First-principles data

OH-terminated amorphous SiO2 (restructured, HCl uptake of 2.8 molecules nm⁻²), 1.45 nm² cell by r²SCAN+rVV10 (remark: a rebuilt layer, which a real surface needn't reach; one patch of a glass that a learned potential made) => shift of the vacuum level from the unmodified surface (against the potential deep in the slab) 0.72 eV
surface formed by adsorbing HCl on bare InP(110) at an areal density of 6.1 nm⁻², 1.47 nm² cell by r²SCAN+rVV10 (remark: a rebuilt layer, which a real surface needn't reach; this method missed its lab check on level shifts) => shift of the vacuum level from the unmodified surface (against the potential deep in the slab) 0.85 eV
OH-terminated amorphous Ta2O5 (restructured, HF uptake of 1.6 molecules nm⁻²), 1.27 nm² cell by rev-vdW-DF2//r²SCAN+rVV10 (remark: one patch of a glass that a learned potential made) => shift of the vacuum level from the unmodified surface (against the potential deep in the slab) 0.50 eV
surface-hydroxylated hexagonal La2O3(0001) with a rearranged, OH-bearing structure, after adsorption of 5.0 × 10¹⁴ HCl molecules/cm², 1.20 nm² cell by RPBE//r²SCAN+rVV10 (remark: a rebuilt layer, which a real surface needn't reach) => shift of the vacuum level from the unmodified surface (against the potential deep in the slab) 3.02 eV
initially bare bixbyite In2O3(111), after adsorbing 3.4 HF per nm², 1.78 nm² cell by HSE06//r²SCAN+rVV10 (remark: a rebuilt layer, which a real surface needn't reach) => shift of the vacuum level from the unmodified surface (against the potential deep in the slab) 0.06 eV
initially bare GaAs(110), after adsorbing 0.7 HF per nm², 1.35 nm² cell by rev-vdW-DF2//r²SCAN+rVV10 (remark: r2SCAN+rVV10 missed its lab check on level shifts) => shift of the vacuum level from the unmodified surface (against the potential deep in the slab) 0.21 eV
F/Ge(100), coverage 12.5 F nm⁻², adsorbed on the clean p(2×2) buckled-dimer reconstruction, 1.28 nm² cell by rev-vdW-DF2//r²SCAN+rVV10 (remark: a rebuilt layer, which a real surface needn't reach; r2SCAN+rVV10 missed its lab check on level shifts) => shift of the vacuum level from the unmodified surface (against the potential deep in the slab) 2.58 eV
hydroxylated wurtzite ZnO(0001), with 5.6 bridging OH per nm², after adsorbing 1.8 HF per nm², 1.08 nm² cell by RPBE//r²SCAN+rVV10 (remark: a rebuilt layer, which a real surface needn't reach; the polar slab has an unscreened field) => shift of the vacuum level from the unmodified surface (against the potential deep in the slab) 1.14 eV
rearranged model of amorphous InGaZnO4 with OH termination in which fluorine replaces 3.4 OH groups per square nanometer, 1.16 nm² cell by RPBE//r²SCAN+rVV10 (remark: one patch of a glass that a learned potential made) => shift of the vacuum level from the unmodified surface (against the potential deep in the slab) 0.91 eV
a-HfO2, initial OH density 6.7 nm⁻², OH → Br exchange 0.8 nm⁻², 1.20 nm² cell by r²SCAN+rVV10 (remark: one patch of a glass that a learned potential made) => shift of the vacuum level from the unmodified surface (against the potential deep in the slab) 0.73 eV
Si0.5Ge0.5(100)-(2×1), with one Cl on each dimer atom, after adsorbing 1.6 O per nm², 1.23 nm² cell by RPBE//r²SCAN+rVV10 (remark: a rebuilt layer, which a real surface needn't reach; one random arrangement of the alloy; r2SCAN+rVV10 missed its lab check on level shifts) => shift of the vacuum level from the unmodified surface (against the potential deep in the slab) 0.03 eV
initially clean beta-Si3N4(10-10) with 3 O substituted for 2 N at each of 0.8 × 10¹⁴ sites/cm², 1.32 nm² cell by RPBE//r²SCAN+rVV10 (remark: a rebuilt layer, which a real surface needn't reach) => shift of the vacuum level from the unmodified surface (against the potential deep in the slab) -0.41 eV